DFT results

compound; space group; functional; result; expt.
KCoO₂; Pna2₁; r2SCAN+U; calculated density 3.54 g/cm^3; KCoO2 (tetragonal, P4/nmm): density = 3.65 g/cm³ (powder, directly measured, not X-ray density)
La₄O₄(SO₄)S; C2; r2SCAN meta-GGA; "calculated density 5.19 g/cm^3; cohesive energy (E_coh) 6.25 eV/atom"; -
Sr₂YUO₆; P2₁/c; r2SCAN+U; "calculated density 6.47 g/cm^3; E_compound − E_competing phases -29 meV per atom"; -
Np₃Pd₂BiAs₂; R3̄m; DFT (PBE); "calculated density 11.21 g/cm^3; E_compound − E_competing phases 48 meV per atom; cohesive energy (E_coh) 4.39 eV/atom; N(E_F) 0.94 per eV per atom"; -
TlCdI₃; Cmcm; r2SCAN+rVV10; "calculated density 6.43 g/cm^3; E_compound − E_competing phases 12 meV per atom; cohesive energy (E_coh) 2.32 eV/atom"; -
CaPdIn₂; Cmcm; r2SCAN meta-GGA; "calculated density 6.87 g/cm^3; cohesive energy (E_coh) 3.46 eV/atom; N(E_F) 0.39 per eV per atom"; -
LiNiCrO₄; Imma; r2SCAN+U; "calculated density 4.47 g/cm^3; E_compound − E_competing phases 70 meV per atom; N(E_F) 0.24 per eV per atom"; -
Na2PtS2; Cmc21; DFT (PBE); "calculated density 4.90 g/cm^3; E_compound − E_competing phases -54 meV per atom; cohesive energy (E_coh) 3.64 eV/atom"; -
NdMn₂SiC; Cmcm; DFT (PBE); "calculated density 6.73 g/cm^3; E_compound − E_competing phases -45 meV per atom; N(E_F) 0.57 per eV per atom"; -
Cd₂Pt₂O₇; Fd3̄m; r2SCAN meta-GGA; "calculated density 9.34 g/cm^3; E_compound − E_competing phases 4 meV per atom; cohesive energy (E_coh) 3.90 eV/atom; N(E_F) 0.60 per eV per atom"; -
U₂IrGa₃; Pmma; DFT (PBE); "calculated density 13.18 g/cm^3; E_compound − E_competing phases 72 meV per atom; cohesive energy (E_coh) 4.96 eV/atom; N(E_F) 1.34 per eV per atom"; -
FeCrCl₄; P2₁2₁2; r2SCAN+U+rVV10; "calculated density 3.23 g/cm^3; E_compound − E_competing phases 22 meV per atom"; -
CrRuCl6; P2/c; r2SCAN+U; "calculated density 3.19 g/cm^3; E_compound − E_competing phases -2 meV per atom"; -
CuFeSe₂; P4̄2m; r2SCAN meta-GGA; "calculated density 5.37 g/cm^3; cohesive energy (E_coh) 3.79 eV/atom"; CuFeSe2 (eskebornite, Pm-3m): density = 5.44 g/cm³ (calculated from X-ray cell)
V(OH)₃; Cc; r2SCAN meta-GGA; "calculated density 3.21 g/cm^3; E_compound − E_competing phases 33 meV per atom; cohesive energy (E_coh) 4.48 eV/atom"; -
Pd₂Ga; P6̄2m; DFT (PBE); "calculated density 10.35 g/cm^3; cohesive energy (E_coh) 3.93 eV/atom; N(E_F) 0.47 per eV per atom"; -